crystal & symmetry & system & theory & remark & result \\
\hline
HfO2 & Pca21 & Si on Hf's site next to Si on Hf's site, charge -2, C1 symmetry, local vibrational mode: the highest of 7 & DFT (r2SCAN) & its lab check passed, but had no case like this & harmonic frequency shift Δω of the defect with a ³⁰Si–³⁰Si pair relative to ²⁸Si–²⁸Si -11.9 1/cm \\
I adsorbed as a single atom on Rh(111) carrying 1.9 C5H4CH3 fragments/nm² & - & 1.57 nm² of surface per periodic cell & RPBE//rev-vdW-DF2 & the same calculation in rev-vdW-DF2 missed its lab check on clean surfaces; the clean surface's cell may differ in width & ΔΔE_ads vs. clean surface (positive = weaker binding) 0.04 eV \\
defect complex V_O + 2 F near the heterointerface of an amorphous La$_2$O$_3$ film on amorphous SiO$_2$ & - & depth in a-La$_2$O$_3$ = 1.8 Å, relative to interface 1 & HISS & one site in one model; the defect moves or rebonds away from this site; a lower structure may be missing; includes a wider rearrangement of the stack; not checked against measurements & reaction energy of passivation with F$_2$ as the atomic reservoir, E$_F$ at midgap of amorphous La$_2$O$_3$ (negative if exothermic) -8.71 eV; passivation reaction energy (negative if exothermic) from 2 HF, releasing H$_2$, Fermi level at mid-gap of amorphous La$_2$O$_3$ -2.63 eV \\
Al$_3$Cu$_2$ & P$\bar{3}$m1 & freestanding 2-nm-thick (0001)-oriented thin film, 20 atomic layers, Al termination top and bottom, bulk-truncated d$_{12}$(Al–Cu) = 0.95 Å & RPBE on rescaled r2SCAN geometries & not checked against measurements; run without spin, though it may be magnetic & E − E$_{bulk}$ per atom at 0 K 0.096 eV per atom; excess energy per unit nominal surface area at 0 K 1.02 J/m2 \\
gas-phase addition MoO2Cl2 + SiH3N(CH3)2 → MoO(N(CH3)2)(SiH3O)Cl2 & - & - & PBE0-D3(BJ)//ωB97X-D3(BJ) & not checked against measurements & enthalpy change from reactants to products at 298 K -81.2 kJ/mol \\
NbN & P$\bar{6}$m2 & Pt dopant on a Nb site & DFT (r2SCAN) & not checked against measurements & dissolution energy of Pt with elemental bulk Pt and Nb as reference states 4.78 eV \\
wet-etch reaction in which aqueous HF$_2$⁻ breaks the Si-Si bond of silicon modeled as a Si(SiH$_3$)(OH)$_2$-SiH$_3$ cluster & - & no further explicit waters, etchant at 1 mol/L, associative path & ωB97M-V/C-PCM//B3LYP-D4 & this method missed its lab check; with so few waters the barrier may be far off & activation free energy at 25 °C (largest rise from the reactants or any earlier minimum) 30.5 kJ/mol; log10 k (Eyring, per bond, k in s⁻¹, 25 °C, 1 M etchant) 7.4 \\
α-cristobalite SiO$_2$(101) with 4.9 OCH$_3$ per nm² & - & one impact of a neutral 50 eV Ar atom, incident along the normal, on a line that passes 2.00 Å from H 1.9 Å above the top and 1.51 Å from H 0.6 Å above the top, slab at 0 K, at the moment of the greatest force on the projectile & DFT (r2SCAN) & not checked against measurements; one trajectory, not a mean & PE vs. resting slab + distant projectile 27.25 eV \\
Mg substituting for W at the (114)[1-10] symmetric tilt grain boundary in C11b WSi2 & - & substituting for W 2.5 Å from the boundary plane, one solute atom per 0.82 nm² & DFT (r2SCAN) & not checked against measurements & bulk-to-segregation-site energy difference for the solute, substitutional in bulk WSi$_2$ as reference (negative = exothermic segregation) -0.97 eV \\
ZrO$_2$:Sr,Ta (6.25 and 12.5 cat%, respectively) in the monoclinic P21/c phase & - & zero stress, one Zr$_{26}$Ta$_4$Sr$_2$O$_{64}$ special quasirandom structure (SQS) & hybrid DFT (HSE06) & not checked against measurements & ε$_∞$ (mean) 4.52 \\
bare (110)-oriented RuAl surface & - & ordered monolayer of the alcohol C18H38O (R-OH → RO* + ½ H2, R = octadecyl), 2-molecule cell, 5.32 molecules/nm² & r2SCAN+rVV10 on rev-vdW-DF2 geometries & this kind of calculation missed its lab check; r2SCAN+rVV10's magnetism here may be an artefact; such changes were mostly too negative & work function shift ΔΦ on coating -2.25 eV \\
Si(100)(2×1) with 0.5 ML OH and 0.5 ML H paired on each dimer, with OH confined to one side of the row & - & Hf atom (in C16H41HfN4; bonded to 4 N, and to O of the surface) of reacted Hf(NEt2)4 (turned into C16H41HfN4 (with H from the slab, on O)), adsorbed at an areal density of 0.42/nm² & r2SCAN on r2SCAN+rVV10 geometries & the surface is metastable, as it has a lower form; other products may be lower & Bader atomic charge q(Hf) in the electronic ground state 2.42 e; Hf Bader charge (core-hole state, incl. hole charge) 2.41 e; number of electrons gained by the adsorbate on core-hole formation from Bader analysis, which overestimates the charge transfer 0.23 \\
six-coordinate site of α-AlF$_3$(01$\bar{1}$2) & - & top Al atom (originally bonded to 6 F) carrying 2 THF, simulation cell with a 1.92 nm² cross-section parallel to the surface & r2SCAN+rVV10 & a state may be metastable & net Bader charge on the Al atom 2.64 e; Σq_Bader over the ligands 0.11 e; Δz of the Al atom (positive outward) 1.68 Å; shortest bond distance from the Al atom to the surface 1.79 Å; number of bonds still linking the Al atom to the surface 4 \\
MoO$_2$Cl$_2$ on Si-precovered Mo(321) (5.4 Si/nm²) & - & 1.11 nm² of surface per periodic cell & RPBE//rev-vdW-DF2 & the same calculation in rev-vdW-DF2 missed its lab check on clean surfaces; it may split as it lands & E$_{ads}$ (negative if bound) -2.02 eV \\
gas-phase ligand-exchange reaction NbI$_5$ + Al(C$_2$H$_5$)$_3$ → Nb(C$_2$H$_5$)I$_4$ + Al(C$_2$H$_5$)$_2$I & - & - & transition-state theory with Eckart tunneling on ωB97M-V//ωB97X-D3(BJ) & not checked against measurements; one step's saddle wasn't found in DFT; overstated, as the saddle lies below the reactants & log₁₀[k$_∞$(100 °C)/(cm³ molec⁻¹ s⁻¹)] -13.0; log₁₀[k$_∞$(200 °C)/(cm³ molec⁻¹ s⁻¹)] -13.8; log₁₀[k$_∞$(300 °C)/(cm³ molec⁻¹ s⁻¹)] -14.2; log₁₀[k$_∞$(400 °C)/(cm³ molec⁻¹ s⁻¹)] -14.5 \\
Ru(0001) with a quarter monolayer of atomic oxygen adsorbed at hcp hollows in a (2×2) arrangement & - & surface Ru atom (bonded to 9 Ru, and to N of the adsorbate; 1.1 Å below the adsorbate-free surface's top heavy atom) beside reacted SiH3(NEt2) (split into C4H11NSi (on O and Ru) and 2 × H (on Ru)), adsorbed at an areal density of 0.99/nm² & RPBE ΔSCF on r2SCAN+rVV10 geometries & its lab check passed, but had no case like this; other products may be lower & Ru 3d5/2 core-level binding energy (CLBE, Fermi-level reference, aligned to one measured peak) 279.94 eV; E$_B$(Ru 3d5/2) − E$_B$(substrate Ru 3d5/2) -0.05 eV \\
zinc-blende GaAs & F-43m & As on Ga's site next to a vacancy of Ga, charge -2, spin 1/2, about Cs symmetry, nucleus: As with 4 As at 2.50 to 2.58 Å, part of the defect, 2.58 Å from the atom with the most spin & hybrid DFT (HSE06) & - & C$_Q$(⁷⁵As) -64.7 MHz; η$_Q$ 0.12; net spin within the atom's Voronoi cell 0.067 electrons; site-projected net spin of s character (PAW sphere) 0.101 electrons; spin-up minus spin-down p occupation in the atom's PAW sphere -0.020 electrons; d-orbital spin population in the atom's PAW sphere 0.001 electrons \\
unsupported 6-cation-layer ZrO$_2$ (101) slab cleaved from the tetragonal P42/nmc phase & - & bare, 1 Ta_Zr + 1 N_O per 45 Å² cell in the top cation layer, hkl on a = 3.6, b = 3.6, c = 5.2 Å & r2SCAN+rVV10 & this method missed its lab check & segregation energy relative to the film midplane, with E$_{seg}$ < 0 meaning segregation is favourable -0.232 eV per Ta \\
non-crystalline GeS$_2$ & - & one H2O molecule, closest guest–host pair H···S at 2.44 Å, in one cell's bottleneck centred 2.58 Å from the nearest atom of the glass without the guest & r2SCAN+rVV10 & not checked against measurements; a learned potential made the glass; what the saddle joins is unconfirmed; the barrier is only a lower bound for its path; one of the path's saddles is unconfirmed, so the barrier may be too low; a lower path may be missing & bottleneck energy of the easiest permeation path through the glass, relative to the permeant in vacuum 0.09 eV; E$_{TS}$ − E$_{min}$ for diffusion (TS: highest point of the easiest path through the glass, min: lowest-energy site) 1.53 eV; ΔZPE (permeation barrier) 0.06 eV \\
hydroxylated anatase TiO2(001), with 4.7 terminal OH per nm² & - & reaction O-H* + TiBr4 → O-TiBr3* + HBr (first ligand exchange), 1.28 nm² cell & rev-vdW-DF2//r2SCAN+rVV10 & not checked against measurements & reaction energy ΔE, separated reactants → separated products 0.11 eV; energy of reaction from isolated reactants to isolated products, at the best site identified -0.27 eV; energy of the adsorbed products relative to the separated reactants, before desorption -0.01 eV; energy cost of desorbing the gaseous product from the surface 0.12 eV \\
gaseous Co(acac)2 & - & name: bis(acetylacetonato)cobalt & G0W0@ωB97X-D3(BJ)//ωB97X-D3(BJ) & not checked against measurements & ionization energy of occupied level 13, counted from the highest, degenerate levels grouped 12.0 eV; ionization energy of occupied level 14, counted from the highest, degenerate levels grouped 12.2 eV; ionization energy of occupied level 15, counted from the highest, degenerate levels grouped 12.2 eV; ionization energy of occupied level 16, counted from the highest, degenerate levels grouped 12.6 eV; ionization energy of occupied level 17, counted from the highest, degenerate levels grouped 13.0 eV; ionization energy of occupied level 18, counted from the highest, degenerate levels grouped 13.0 eV \\
bixbyite In$_2$O$_3$ & Ia$\bar{3}$ & Os dopant on an In site, charge +3, spin 1, on the In site with 6 O at a mean 2.19 Å, about C2 symmetry, nucleus: O with 1 Os at 1.87 Å and 3 In at 2.34 to 2.43 Å, 1.87 Å from the atom with the most spin, mean of 2 alike & DD-PBE0 on HSE06 geometries & - & isotropic ¹⁷O HFCC -6.53 MHz; anisotropic ¹⁷O hyperfine coupling constant b (A∥ = a + 2b) 6.09 MHz; e²qQ/h for ¹⁷O 3.91 MHz; net spin within the atom's Voronoi cell 0.141 electrons \\
amorphous In-Zn oxide (In:Zn = 1:3) & - & O atom (bonded to 1 In and 3 Zn; 3.80 Å from the defect) at an O vacancy (charge 0; the missing O was bonded to 2 In and 1 Zn; nearest metals In at 2.0 Å, In at 2.1 Å, Zn at 2.6 Å, Zn at 2.8 Å and Zn at 3.4 Å) & DFT (r2SCAN) & such values missed their lab check; a learned potential made the glass; it may ionize in a larger cell & ¹⁷O QCC (C_Q) 2.93 MHz; asymmetry parameter η of the electric field gradient tensor 0.64 \\
(111) face of bare platinum & - & ordered monolayer of the carboxylic acid C8H8O2 (R-COOH → RCOO* + ½ H2, R = benzyl) & r2SCAN+rVV10 on rev-vdW-DF2 geometries & not checked against measurements; a small difference, which magnifies errors & reaction energy per additional molecule as coverage goes from 3.75 to 4.28 nm⁻² (negative if favourable) 0.2 eV; reaction energy per additional molecule as coverage goes from 4.28 to 5.00 nm⁻² (negative if favourable) 0.2 eV \\
hafnon (HfSiO$_4$) & - & complex formed by a P dopant on a Si site and a F dopant on an O site, charge -1, spin 1/2, about C1 symmetry, nucleus: O with 1 P at 1.70 Å and 2 Hf at 2.11 to 2.16 Å, 1.7 Å from the atom with the most spin & r2SCAN on HSE06 geometries & this charge is never the stable one; in a test radical the isotropic part was over 25% off the all-electron value & isotropic ¹⁷O HFCC -79.5 MHz; anisotropic ¹⁷O hyperfine coupling constant b (A∥ = a + 2b) -18.6 MHz \\
tetragonal TiSrO$_3$ & I4/mcm & Hg dopant on a Ti site, μ$_{tot}$(q = +2) = 0 μB, μ$_{tot}$(q = +1) = 1 μB & DD-r2SCAN & one charge is never the lowest (negative U); depends on the cell's size; may include a distortion of the host itself & double donor level (2+/+) above E$_v$ 1.28 eV; double donor level (2+/+) below E$_c$ 2.47 eV \\
a shorted capacitor of polar (Pca21) Hf0.5Zr0.5O2 (001) between Mo(110) electrodes & - & 8 cation planes thick, ordered alloy, bcc Mo strained to fit the film, abrupt single-domain model, polarization counted from cubic fluorite, polarized from bottom to top, with one added H atom in the top electrode, one per 79 Å², neutral cell & LDA on r2SCAN+rVV10 geometries & not checked against measurements & ΔE$_f$(added H), H$_2$ reference at 0 K, uncorrected -0.04 eV \\
the reaction MoNF5* + H* → MoNF4* + HF* on Mo/N-terminated β-Mo2N(001) & - & - & optB88-vdW//rev-vdW-DF2 & this method puts whole depositions too far uphill & ΔE of reaction with adsorbates at infinite separation 0.05 eV \\
N diffusion in the Σ9 symmetric tilt grain boundary of fcc Ir with (221) boundary plane and [1$\bar{1}$0] tilt axis & - & - & DFT-PBEsol & the same calculation in r2SCAN missed its lab check & sum of migration energy along [1$\bar{1}$0] and any defect formation energy 0.66 eV; sum of migration energy along [11$\bar{4}$] and any defect formation energy 2.08 eV; activation energy difference relative to bulk diffusion, along the easiest direction -1.44 eV; activation energy of the triple product sδD_gb minus that of bulk diffusion (easiest direction) -2.83 eV \\
amorphous In-Ga-Zn-O (In:Ga:Zn = 1:3:2) & - & Zn atom (bonded to 4 O at 1.89 to 1.98 Å), defect-free, melt-quenched sample 6 & HSE06 on r2SCAN geometries & such values missed their lab check; a learned potential made the glass & ⁶⁷Zn C_Q 22.3 MHz \\
hexagonal La$_2$O$_3$ & P$\bar{3}$m1 & Ni dopant on a La site, charge +1, spin 2, about Cs symmetry, nucleus: Ni with 4 O at 1.86 to 1.93 Å, part of the defect and with the most spin & hybrid DFT (HSE06) & transition-metal guests' couplings missed their lab check; a lower, rearranged state exists; much of the isotropic part may be the PAW potential's error; the orbital term is left out, and may be large & ⁶¹Ni A-tensor principal value (smallest in magnitude) 29.9 MHz; intermediate-magnitude principal value of the ⁶¹Ni hyperfine tensor 30.3 MHz; largest-magnitude eigenvalue of the nickel-61 hyperfine coupling tensor 74.6 MHz; core-electron contribution to the isotropic hyperfine constant A$_{iso}$ of nickel-61 49.1 MHz \\
oxygen vacancy defect in an amorphous SiO$_2$ capacitor with top and bottom TaN(001) electrodes and 4.0 more oxygen atoms per nm² & - & 5.8 angstrom from the electrode's outer atomic plane at interface no. 2, inside non-crystalline SiO$_2$, bonding partners 2 Si, 8.0×10¹³ per square centimetre & LAK & one site in one model & charge state at the electrode Fermi level 0.00 e \\